Simulation summary

Ni4SnZr [F-43m, #216], under an applied pressure of 2.5 GPa by HSE06 → calculated band gap 0.00 eV
rocksalt TiC [Fm-3m, #225], under uniaxial strain of +1.5% in the [001] direction by LDA → calculated band gap 0.00 eV
ZnC4H4SeS3 [P1, #1], under an applied pressure of 2 GPa by HSE06 → calculated band gap 2.86 eV
BiK2CsF6 [R3, #146], lattice parameters set to CsRb2BiF6 values by r2SCAN → calculated band gap 5.27 eV
MgHfRh4Zn2 [P4/mmm] by optB88-vdW → calculated band gap 0.00 eV
Al2Ni [I4/mcm, #140] by r²SCAN+rVV10 → calculated band gap 0.00 eV
CaNbOsGa [F-43m] by LAK → calculated band gap 1.05 eV
BeCd2ZnSe4 [R3m] by HSE06 → calculated band gap 1.93 eV
InPt2Mg [P4/mmm, #123] by HSE06 → calculated band gap 0.00 eV
Sn4Si3GeSe12 [P1] by HSE06 → calculated band gap 1.77 eV
GaPOS3 [P1, #1], under uniaxial strain of -2.4% in the [001] direction by DD-r²SCANH → calculated band gap 4.86 eV
Al2Zn3S5Se [R3, #146] by HSE06 → calculated band gap 3.45 eV